| Formula | System | Method | Remark | Result |
|---|---|---|---|---|
| model SiOCH: methylated a-SiO2, 2.8 Si-CH3 nm⁻², 1.4 OH nm⁻² | reaction O-H* + SiMe2Cl2 → O-SiMe2Cl* + HCl (SiMe2Cl2 = dichlorodimethylsilane), lateral cell area: 1.45 nm² | r2SCAN+rVV10 | this method missed its lab check on barriers; one patch of a glass that a learned potential made; the slab may have a lower form | activation barrier (from the adsorbed state) 1.12 eV; transition-state energy (relative to the separated reactants) 0.52 eV |
| H-saturated 4H-SiC(0001) with single-bilayer steps | reaction SiH2Cl2(g) + H* → SiH2Cl* + HCl(g) (exchange with a surface group; the two bonds swap partners) at a surface C atom at a step's edge, 2.62 nm² slab cell | HSE06-D3(BJ)//r2SCAN+rVV10 | not checked against measurements | activation barrier (from the adsorbed state) 3.36 eV; transition-state energy (relative to the separated reactants) 2.91 eV; reverse barrier (from the adsorbed products) 2.19 eV; overall barrier (largest rise from any state to a later one, desorption included) 3.36 eV |
| β-Si3N4(0001), surface coverage 6.0 NH2 nm⁻² and 6.0 NH nm⁻² | reaction N-H* + B2H6 → N-B2H5* + H2 (first ligand exchange), 1.50 nm² slab cell | r2SCAN+rVV10 | this method missed its lab check on barriers; a higher saddle may lie on the way; other bonds change too; the saddle covers only a later part of the step | activation barrier (from the start of the path) 1.63 eV; transition-state energy (relative to the separated reactants) 0.85 eV; reverse barrier (from the adsorbed products) 1.62 eV |
| H-terminated Si(100)-(2×1), one H per surface dimer atom | reaction Si-H* + hexyne → Si-(hexyne·H)* (hexyne = 3-hexyne), lateral cell area: 1.18 nm² | ωB97M-V//r2SCAN+rVV10 | r2SCAN+rVV10 missed its lab check on barriers; a higher saddle may lie on the way; an unconfirmed saddle | activation barrier (from the adsorbed state) 1.88 eV; transition-state energy (relative to the separated reactants) 1.43 eV |
| bare Mo(110) | reaction Mo(NMe2)4 → C8H23MoN4* + H* (by C-H scission; Mo(NMe2)4 = tetrakis(dimethylamido)molybdenum), 1.12 nm² cell | rev-vdW-DF2//r2SCAN+rVV10 | r2SCAN+rVV10 missed its lab check on barriers; other bonds change too; the adsorbed molecule has a nearly broken bond | activation barrier (from the adsorbed state) 0.35 eV |
| otherwise H-covered Si(110) | reaction SiH2CH3* → SiH* + CH4(g) (elimination from an adsorbed fragment; the group's CH3 leaves with one of its own H atoms) at two bonded surface atoms (Ge-SiH2CH3 and Ge-H), 1.25 nm² cell | rev-vdW-DF2//r2SCAN+rVV10 | not checked against measurements | activation barrier (from the start of the path) 2.58 eV; reverse barrier (from the adsorbed products) 1.07 eV |
| chlorinated rutile TiO2(110) surface with 2.6 terminal and 2.6 bridging Cl atoms per nm² | etch step *TiCl2 + HCl(g) → *TiCl2-Cl + H (on 1 O) (HCl splitting its H-Cl bond), starting coordination of one Ti at the site: 4 O at 1.83, 1.84, 1.96, 2.01 Å + 2 Cl at 2.47, 2.50 Å, A_cell = 1.15 nm² | rev-vdW-DF2//r2SCAN+rVV10 | not checked against measurements; a higher saddle may lie on the way; includes the strain of a crowded layer; sensitive to the slab's thickness; the saddle covers only a later part of the step | activation barrier (from the adsorbed state) 1.20 eV; transition-state energy (relative to the separated reactants) 0.65 eV; overall barrier (largest rise from any state to a later one) 1.20 eV |
| clean ruthenium (0001) surface | reaction SiMe2Cl2 → SiC2H6* + Cl* + Cl* (in which further bonds part too; SiMe2Cl2 = dichlorodimethylsilane), lateral cell area: 1.01 nm² | rev-vdW-DF2//r2SCAN+rVV10 | r2SCAN+rVV10 missed its lab check on barriers | activation barrier (from the adsorbed state) 0.47 eV; transition-state energy (relative to the separated reactants) -0.20 eV |
| H-covered Si0.75Ge0.25(001) 2×1 surface, epitaxially strained by −1.0% to match Si | reaction Ge2H6(g) + H* → GeH3* + GeH4(g) (exchange with a surface group; the molecule's Ge atom gives one of its own H atoms to the leaving group, and takes the surface's) at a surface Si atom, 2.36 nm² slab cell | ωB97M-V//r2SCAN+rVV10 with a CCSD(T) cluster correction | not checked against measurements; one random arrangement of the alloy; the saddle covers only part of the step | activation barrier (from the adsorbed state) 1.84 eV; transition-state energy (relative to the separated reactants) 1.36 eV; reverse barrier (from the adsorbed products) 1.75 eV; overall barrier (largest rise from any state to a later one, desorption included) 1.84 eV |
| amorphous TiSi2O6 | reaction Ti-O + H2O → Ti-OH + H-O of one molecule with one Ti-O bond, at one 1.79 Å bond picked as typical, with the attacked Ti bonded to 4 O, and the leaving O to 1 Si and 1 Ti at an angle of 165° to the bond | r2SCAN+rVV10 | barely checked against measurements; a learned potential made the glass; other bonds change too; probably about 0.2 eV too low, to judge by coupled cluster on molecules; the search is unsure in glasses with a metal; the attacked bond doesn't fully break | activation barrier (from the molecule's lowest state beside the bond) 1.29 eV |
| clean copper (111) surface | reaction benzaldehyde → C7H5O* + H* (by C-H scission), lateral cell area: 0.88 nm² | optB88-vdW//r2SCAN+rVV10 | r2SCAN+rVV10 missed its lab check on barriers | activation barrier (from the adsorbed state) 0.73 eV; transition-state energy (relative to the separated reactants) 0.34 eV |
| hydroxylated β-Ga2O3(010), with 5.8 terminal OH and 5.8 bridging OH per nm² | reaction O-H* + InMe2(dmp) → O-InMe(dmp)* + CH4 (first ligand exchange; dmp = 3-dimethylaminopropyl), 1.37 nm² cell | ωB97M-V//r2SCAN+rVV10 | r2SCAN+rVV10 missed its lab check on barriers; a higher saddle may lie on the way; a lower path may exist | activation barrier (from the adsorbed state) 0.93 eV; transition-state energy (relative to the separated reactants) -0.06 eV; overall barrier (largest rise from any state to a later one, desorption included) 0.93 eV |
| clean (001)-oriented slab of monoclinic HfO2 | etch step CF3I(g) → CF3 (on 1 O) + I (on 2 Hf) (CF3I breaking its C-I bond), lateral cell area of 1.06 nm² | rev-vdW-DF2//r2SCAN+rVV10 | not checked against measurements; the surface is metastable, as it has a lower form | activation barrier (from the adsorbed state) 1.58 eV; transition-state energy (relative to the separated reactants) 0.99 eV; reverse barrier 3.56 eV; overall barrier (largest rise from any state to a later one) 1.58 eV |
| wurtzite-type CoO(0001) surface with a bridging OH coverage of 5.7 nm⁻² (model of the native oxide of Co) | reaction C2H3O2* + H2 → AcOH + H* at a full inhibitor layer of acetic acid (bound by AcOH + OH* → C2H3O2* + H2O; 5.7 per nm²), lateral cell area: 1.40 nm² | optB88-vdW//r2SCAN+rVV10 | r2SCAN+rVV10 missed its lab check on layers' densities and losses; a higher saddle may lie on the way; the saddle may be that of another motion; the top comes before the co-reactant splits; this method nearly closes the oxide's gap | activation barrier (from the adsorbed state) 0.93 eV; transition-state energy (relative to the separated reactants) 0.82 eV |
| amorphous Al2O3 surface with an OH density of 7.2 nm⁻² | reaction triazole* → triazole at a full inhibitor layer of 1,2,4-triazole (bound by triazole + OH* → C2H2N3* + H2O; 2.7 per nm²), lateral cell area: 1.11 nm² | HSE06-D3(BJ)//r2SCAN+rVV10 | r2SCAN+rVV10 missed its lab check on layers' densities and losses; one patch of a glass that a learned potential made; the saddle may be that of another motion; the slab has a lower form | activation barrier 0.73 eV |
| TiN (100), bare | reaction acetone → C3H5O* + H* (by C-H scission, on the surface's metal atoms), lateral cell area: 1.16 nm² | r2SCAN+rVV10 | this method missed its lab check on barriers | activation barrier (from the adsorbed state) 1.15 eV; transition-state energy (relative to the separated reactants) -0.17 eV |
| bare Ge(001)-(2×1) surface, biaxial strain +1.5% | reaction GeH4(g) → GeH3* + H* (dissociative adsorption) at the two atoms of one dimer (bare Ge and bare Ge), 2.64 nm² slab cell | rev-vdW-DF2//r2SCAN+rVV10 | r2SCAN+rVV10 missed its lab check on barriers | activation barrier (from the adsorbed state) 0.63 eV; transition-state energy (relative to the separated reactants) 0.32 eV; reverse barrier 1.63 eV; overall barrier (largest rise from any state to a later one) 0.63 eV |
| amorphous Al2SiO5 | reaction Si-O + H2O → Si-OH + H-O of one molecule with one Si-O bond, at one 1.6 Å bond picked as typical, with the attacked Si bonded to 4 O, and the leaving O to 2 Si at an angle of 137° to the bond | r2SCAN+rVV10 | barely checked against measurements; a learned potential made the glass; other bonds change too; probably about 0.2 eV too low, to judge by coupled cluster on molecules; the search is unsure in glasses with a metal; includes the molecule's move from another atom, where it may react more easily; the attacked bond doesn't fully break; a higher saddle may lie on the way | activation barrier (from the molecule's lowest state beside the bond) 2.23 eV |
| hydroxylated wurtzite ZnO(10-10), with 3.0 terminal OH, 3.0 bridging OH and 3.0 H2O per nm² | reaction O-H* + TiCl4 → O-TiCl3* + HCl (first ligand exchange), 1.34 nm² slab cell | RPBE//r2SCAN+rVV10 | r2SCAN+rVV10 missed its lab check on barriers; a lower path may exist; other bonds change too | activation barrier (from the adsorbed state) 0.71 eV; transition-state energy (relative to the separated reactants) 0.86 eV; reverse barrier (from the adsorbed products) 0.55 eV; overall barrier (largest rise from any state to a later one, desorption included) 0.86 eV |
| clean silicon (001) surface with a 2×1 reconstruction | reaction BH3(g) → BH2* + H* (dissociative adsorption; BH2 goes to the Sb atom and H to the Si atom) at the two atoms of one dimer (bare Si and bare Sb), 2.36 nm² slab cell | RPBE//r2SCAN+rVV10 | r2SCAN+rVV10 missed its lab check on barriers; a higher saddle may lie on the way; the adsorbed state is at another site | activation barrier (from the adsorbed state) 1.44 eV |